1. scheelite-type CrSrO4: DFT-PBEsol elastic constant C13 53.64 GPa, elastic constant C33 112.6 GPa, elastic constant C44 35.55 GPa, Poisson's ratio (Hill average) 0.319, longitudinal speed of sound in a polycrystal 5.324 km/s, transverse speed of sound in a polycrystal 2.746 km/s
2. Ti4IrRh (P4/mmm), (101) surface, 5.8 Å film: r²SCAN+SOC calculated band gap 0.0 eV
3. trigonal Ta3Zr2HfN6 (P3m1, No. 156), Na_Ta defect (site 1 of 3), 1-in-12 replacement: DFT (r2SCAN) lattice constant a 3.069 Å, lattice constant c 16.50 Å, mean distance from the doped site to its 6 nearest neighbours 2.291 Å, change in volume per atom 0.310 %
4. InPO4 (I-4), (100) surface, 7.8 Å film: BEEF-vdW electron affinity 5.1 eV
5. monoclinic TiLiSi2O6 (C2/c, No. 15), (110) facet, 12.6 Å thick: DFT (r2SCAN) mean distance to the nearest neighbour 1.689 Å, distance between the film's outermost nuclei 12.28 Å, shortest distance between two atoms 1.594 Å
6. monoclinic Si4C (C2/m, No. 12), neutral V_C defect, 30-atom supercell, Si-rich conditions: hybrid DFT (HSE06) (remark: doubtful: it includes the strain energy of another functional's geometry) formation energy 1.4 eV
7. V3Al (Pm-3n), Pd substituting for Al, 1 in 8: DFT-PBEsol lattice constant a 4.748 Å, mean distance from the doped site to its 12 nearest neighbours 2.671 Å, change in volume per atom -0.267 %
8. triclinic Pb3S2Te (P-1, No. 2): DFT (r2SCAN) lattice constant a 4.352 Å, lattice constant b 7.502 Å, lattice constant c 11.55 Å
9. InNi2Lu2, film, in (100) orientation,, ≈7 Å thick, Lu → Y substitution at the outermost Lu sites: DFT-PBEsol density of states within about 0.2 eV of the Fermi level 0.768 states/eV per atom
10. In3Cu2Co2Sb3 (P3m1), (11-20) surface, 4.1 Å film: hybrid DFT (HSE06) calculated band gap 0.0 eV
11. tetragonal AlFe2 (I4/mmm, No. 139), (110) facet, 10.1 Å thick: hybrid DFT (HSE06) calculated band gap 0.0 eV
12. monoclinic ordered Hf0.5Zr0.5SSe (C2/m, No. 12), two-dimensional crystal, 2-layer: rVV10 (remark: doubtful: the result may have an error that comes from the set-up or the analysis) electron effective mass 0.62 electron masses
13. Tl2SeI4 (I4/mmm): hybrid DFT (HSE06) electron effective mass 0.47 electron masses
14. monoclinic Al5GaAs4Sb2 (P2, No. 3), Sn_Al defect (site 1 of 3), 1-in-10 replacement: DFT (LDA) substitution energy 1.4 eV
15. rhombohedral AlBiO3 (R3c, No. 161), Ta_Bi defect, 1-in-8 replacement: hybrid DFT (HSE06) (remark: doubtful: it includes the strain energy of another functional's geometry) substitution energy 0.0 eV
16. trigonal ordered W0.5Mo0.5S0.75Te1.25 (P3m1, No. 156): rVV10 elastic constant C33 54.64 GPa, elastic constant C44 14.95 GPa, Poisson's ratio (Hill average) 0.235